Tl₂Sc₂PaS₆ [C2/m, #12] by r²SCAN+rVV10 -> magnitude of the spin contribution to the protactinium magnetic moment in the presence of SOC 0.77 Bohr magnetons, total ms (with SOC) 0.92 μB per formula unit
Ce₆AmO₁₂ [R-3, #148] by r²SCAN+U -> magnitude of the spin contribution to the cerium magnetic moment in the presence of SOC 0.55 Bohr magnetons, magnitude of the spin contribution to the americium magnetic moment in the presence of SOC 4.88 Bohr magnetons, total ms (with SOC) 8.75 μB per formula unit
Rb₃La₃UTe₈ [R-3m, #166] by r²SCAN+rVV10 -> magnitude of the spin contribution to the uranium magnetic moment in the presence of SOC 2.02 Bohr magnetons, total ms (with SOC) 1.91 μB per formula unit
Na2BaU2O7 [I4/mmm] by r²SCAN+U -> magnitude of the spin contribution to the uranium magnetic moment in the presence of SOC 0.81 Bohr magnetons
HfMn₂Pt₉ [P4/mmm, #123] by r2SCAN meta-GGA -> magnitude of the spin contribution to the manganese magnetic moment in the presence of SOC 4.09 Bohr magnetons, total ms (with SOC) 9.33 μB per formula unit
MnAmSe₃ [Cmcm, #63] by r2SCAN meta-GGA -> magnitude of the spin contribution to the manganese magnetic moment in the presence of SOC 3.92 Bohr magnetons, magnitude of the spin contribution to the americium magnetic moment in the presence of SOC 5.92 Bohr magnetons, magnitude of the spin contribution to the selenium magnetic moment in the presence of SOC 0.16 Bohr magnetons, total ms (with SOC) 9.87 μB per formula unit
HfZrFe [C2/m, #12] by r2SCAN meta-GGA -> magnitude of the spin contribution to the zirconium magnetic moment in the presence of SOC 0.18 Bohr magnetons, magnitude of the spin contribution to the iron magnetic moment in the presence of SOC 1.60 Bohr magnetons
InWO₄ [P2₁/c, #14] by r²SCAN+U -> magnitude of the spin contribution to the tungsten magnetic moment in the presence of SOC 0.46 Bohr magnetons
Ti₂CrNiIr₂Ga₂ [P-4m2, #115] by r2SCAN meta-GGA -> magnitude of the spin contribution to the titanium magnetic moment in the presence of SOC 0.28 Bohr magnetons, magnitude of the spin contribution to the chromium magnetic moment in the presence of SOC 2.31 Bohr magnetons, magnitude of the spin contribution to the nickel magnetic moment in the presence of SOC 0.61 Bohr magnetons, total ms (with SOC) 1.05 μB per formula unit
BaCo2Sn2 [C2/c] by r2SCAN meta-GGA -> magnitude of the spin contribution to the cobalt magnetic moment in the presence of SOC 1.64 Bohr magnetons
MnV2SbO8 [Cmmm] by r²SCAN+U -> magnitude of the spin contribution to the manganese magnetic moment in the presence of SOC 3.37 Bohr magnetons, magnitude of the spin contribution to the vanadium magnetic moment in the presence of SOC 0.90 Bohr magnetons, total ms (with SOC) 6.00 μB per formula unit
Ta₄Cr₂Al₃C₃ [C2/c, #15] by r2SCAN meta-GGA -> magnitude of the spin contribution to the chromium magnetic moment in the presence of SOC 1.93 Bohr magnetons
FeCo₄Pt₅ [Pmmm, #47] by r2SCAN meta-GGA -> magnitude of the spin contribution to the iron magnetic moment in the presence of SOC 3.32 Bohr magnetons, magnitude of the spin contribution to the cobalt magnetic moment in the presence of SOC 2.17 Bohr magnetons, magnitude of the spin contribution to the platinum magnetic moment in the presence of SOC 0.38 Bohr magnetons, total ms (with SOC) 13.23 μB per formula unit
Zr₃TiSn [P2₁/c, #14] by r2SCAN meta-GGA -> magnitude of the spin contribution to the titanium magnetic moment in the presence of SOC 0.91 Bohr magnetons
Ba2AlTiTe5 [Cmc21] by r²SCAN+rVV10 -> magnitude of the spin contribution to the titanium magnetic moment in the presence of SOC 0.95 Bohr magnetons, total ms (with SOC) 1.00 μB per formula unit
Rb₂KNpSe₄ [P2/m, #10] by r²SCAN+rVV10 -> magnitude of the spin contribution to the neptunium magnetic moment in the presence of SOC 2.44 Bohr magnetons, magnitude of the spin contribution to the selenium magnetic moment in the presence of SOC 0.12 Bohr magnetons